Simulation summary

r²SCAN+rVV10 gives calcium- and zirconium-codoped wurtzite GaN, with 16.7% and 16.7% of cation sites occupied, respectively ((0001) film, in-plane biaxial strain -2%, a single quasi-random Ga32Ca8Zr8N48 configuration, best (lowest) unconstrained path found for reversing P in 48 f.u.) (remark: not checked against measurements) an activation barrier for ferroelectric switching of 65.5 meV per formula unit. DFT (r2SCAN) gives Hf0.5Zr0.5O2:Se in the polar Pca21 orthorhombic phase, 1.56% anion-site substitution (σ = 0, Hf16Zr16O63Se SQS (one configuration), homogeneous P reversal through P4_2/nmc) (remark: not checked against measurements; the tetragonal structure is distorted) an activation barrier for ferroelectric switching of 70.7 meV per formula unit, a total energy change on polarization reversal with the dopant configuration frozen of 5.1 meV per formula unit and a spontaneous polarization P_s (half the switched charge along c) of 52.4 μC/cm2. DFT (PBEsol) predicts that polar o-Hf0.5Zr0.5O2 with 12.5% of the cations replaced by Ti ((001) film, in-plane biaxial strain -2%, a single quasi-random Hf14Zr14Ti4O64 configuration, best (lowest) unconstrained path found for reversing P in 32 f.u.) (remark: not checked against measurements; the path passes a structure below both polar states) has an activation barrier for ferroelectric switching of 20.1 meV per formula unit. r²SCAN+rVV10 gives calcium- and titanium-codoped wurtzite AlN, with 8.33% and 8.33% of cation sites occupied, respectively (Al40Ca4Ti4N48 SQS (one configuration), (0001) film strained biaxially by -3%, homogeneous +P to -P or reverse switching through the layered hexagonal structure) (remark: not checked against measurements) an activation barrier for ferroelectric switching of 613.7 meV per formula unit, a total energy change on polarization reversal with the dopant configuration frozen of 14.0 meV per formula unit and a spontaneous polarization P_s (half the switched charge along c) of 141.8 μC/cm2.